{"compound": "Al2GeI8", "space_group": "C2/m", "method": "HSE06", "calculated bandgap energy [eV]": 3.4}
{"compound": "Sc3Zn3N", "space_group": "Fd-3m, cubic", "method": "r2SCAN", "modulus of rigidity [GPa]": 84, "E [GPa]": 202}
{"compound": "LiPd", "space_group": "P-6m2", "system": "(21-30) surface", "method": "r2SCAN", "surface energy σ [J m⁻²]": 1.2}
{"compound": "MnSi2", "space_group": "P4/mmm", "method": "r2SCAN", "elongation of the equilibrium crystal shape": 1.03, "ECS flatness": 1, "surface energy weighted by Wulff facet area fractions [J m⁻²]": 1.652, "E_form (5 nm NP) [eV atom⁻¹]": -0.022, "sphericity of the Wulff shape": 0.93}